formula; system; functional; remark; quadrupole coupling C_Q of ¹⁷O [MHz]; field-gradient asymmetry η
amorphous InGaZnO4; "O atom (bonded to 1 In, 1 Ga and 2 Zn; 3.46 Å from the defect) at an O vacancy holding one H (charge -1; as H on metal; the missing O was bonded to 2 In, 1 Ga and 1 Zn; nearest metals In at 1.6 Å, In at 2.0 Å, Zn at 2.2 Å, Ga at 3.3 Å and Ga at 3.4 Å)"; r2SCAN; "such values missed their lab check; a learned potential made the glass; metals trap two of the electrons, and in HSE06 such forms are almost never as stable as charge +1"; -3.91; 0.71